First-principles data

With HSE06+D3(BJ), we obtain for SrMgAsI [R-3m] a conduction-band effective mass of 0.39 m₀.
With vdW-DF2, we obtain for Sn3S5Se [R3] a conduction-band effective mass of 0.13 m₀.
Calculations on Mg2GeO4 [Imma] with hybrid DFT (HSE06) yield a conduction-band effective mass of 0.34 m₀.
Calculations on CsTlBa2Br6 [R3] with WC yield a conduction-band effective mass of 1.12 m₀.
With DFT (PBEsol), we obtain for Al2Si2O7 [C2/m] a conduction-band effective mass of 0.41 m₀.
Calculations on K3YNb2O8 [P-3m1] with r2SCAN+D3(BJ)-ATM yield a conduction-band effective mass of 1.03 m₀.
With AM05+U, we obtain for Hf2NiS4 [Cm] (remark: doubtful: the gap is so narrow that the bands may be inverted) a conduction-band effective mass of 0.58 m₀.
Calculations on CsCaCO3F [P-6m2] with DFT (PBEsol) yield a conduction-band effective mass of 0.51 m₀.
With rVV10, we obtain for Sb2Se2BrCl [Cm] a conduction-band effective mass of 0.35 m₀.
With DFT (PBEsol), we obtain for SrIn2P2 [R-3m] (remark: doubtful: the gap is so narrow that the bands may be inverted) a conduction-band effective mass of 0.05 m₀.
With DFT (r2SCAN), we obtain for SrCa5Se6 [C2/m] (remark: doubtful) a conduction-band effective mass of 0.40 m₀.
Calculations on Li2GaRhO4 [P2/m] with hybrid DFT (HSE06) yield a conduction-band effective mass of 1.01 m₀.
Calculations on HfZr3O8 [P1] with DFT (PBEsol) yield a conduction-band effective mass of 1.39 m₀.
With DFT (PBEsol), we obtain for Cs4Sr4AsPBi2 [I4mm] a conduction-band effective mass of 0.18 m₀.
Calculations on MgV2I6 [C2/m] with optPBE-vdW yield a conduction-band effective mass of 1.36 m₀.
Calculations on Al4BAs5 [R3m] with DFT (r2SCAN) yield a conduction-band effective mass of 0.12 m₀.